First-principles data

When YSc2NbN4 (I4/mmm) is calculated with r2SCAN meta-GGA, the enthalpy of formation is -1.8 eV/atom.

When Np2CsO7 (Pc, monoclinic) is calculated with r2SCAN meta-GGA, the enthalpy of formation is -2.7 eV/atom.

We ran r2SCANh on Al2Li2SiTe6 (Cc, monoclinic) and found that its enthalpy of formation is -0.7 eV/atom.

We ran HSEsol on LaBa3As3 (R3c, rhombohedral) and found that its enthalpy of formation is -1.4 eV/atom.

We ran r2SCAN+U+rVV10 on FeBr2F (C2/c, monoclinic) and found that its enthalpy of formation is -1.2 eV/atom.

We ran DFT (PBE) on Re3S2Br5 (I4, tetragonal) (NSP calculation) and found that its enthalpy of formation is -0.5 eV/atom.

We ran r2SCAN+U on MnNaCs2O4 (P21/m, monoclinic) and found that its enthalpy of formation is -1.8 eV/atom.

When MnNi6CuH (F-43m) is calculated with r2SCAN meta-GGA, the enthalpy of formation is 0.0 eV/atom.

We ran r2SCAN meta-GGA on ZrF4 (I4/mmm, tetragonal) and found that its enthalpy of formation is -3.9 eV/atom. When ZrF4 (β, monoclinic, C2/c) is measured, the formation enthalpy is -456.8 kcal/mol (single crystal, 298.15 K).

We ran r2SCANh on Li4WO5 (P-1) and found that its enthalpy of formation is -2.4 eV/atom.

When Zr2RbF9 (P321, trigonal) is calculated with DFT (PBE), the enthalpy of formation is -3.6 eV/atom.

We ran r2SCAN meta-GGA on Sn2NbLa3Sb3 (P63/mcm, hexagonal) and found that its enthalpy of formation is -0.9 eV/atom.

We ran r2SCAN+rVV10 on Mn4NiLi3O8 (R-3m, rhombohedral) and found that its enthalpy of formation is -2.0 eV/atom.

We ran r2SCAN meta-GGA on PbAg2SiS4 (I-42m, tetragonal) and found that its enthalpy of formation is -0.5 eV/atom.

We ran DFT (PBE) on TaTlB2O6 (Pmn21, orthorhombic) and found that its enthalpy of formation is -2.4 eV/atom.

We ran r2SCAN meta-GGA on BiPbNi3S2 (R-3m, rhombohedral) and found that its enthalpy of formation is -0.3 eV/atom.

When MgTeO3 (P6322, hexagonal) is calculated with r2SCAN+rVV10, the enthalpy of formation is -1.9 eV/atom.

When Bi4FeNa4As (I4/mmm, tetragonal) is calculated with r2SCAN meta-GGA, the enthalpy of formation is -0.3 eV/atom.

We ran r2SCAN+rVV10 on Cs2S2 (Pa-3) and found that its enthalpy of formation is -1.1 eV/atom.

We ran r2SCAN meta-GGA on Li2Fe4S7 (P1) and found that its enthalpy of formation is -0.7 eV/atom.

We ran r2SCAN+U on Ba3GaO3(BO3) (P21) (no spin) and found that its enthalpy of formation is -2.8 eV/atom.

We ran r2SCAN+rVV10 on BiTiSbO6 (P312) and found that its enthalpy of formation is -2.2 eV/atom.

We ran r2SCAN+rVV10 on Ga4CsAs3Se2 (P-4m2, tetragonal) and found that its enthalpy of formation is -0.7 eV/atom.

We ran r2SCAN meta-GGA on Fe5Pb2O10 (C2/m, monoclinic) and found that its enthalpy of formation is -1.5 eV/atom.